## TiWV2Ge8 (C222)
PBE results
enthalpy of formation: -0.12 eV atom⁻¹

## SnGeSi2O8 (No. 6)
PBEsol results
density: 5.599 g/cm^3
average nearest-neighbor distance: 1.835 Å
a: 4.363 Å
unit-cell edge length b: 2.870 Å
lattice constant c: 8.894 Å
∠(a, c) of the conventional cell: 90.09 degrees

## Al4SbAs3 (P-43m)
PBE0@PBE results
calculated bandgap: 1.95 eV

## TiNb2CN2 (No. 44)
optB88-vdW results
remark: doubtful: it includes the strain energy of another functional's geometry
enthalpy of formation: -1.23 eV atom⁻¹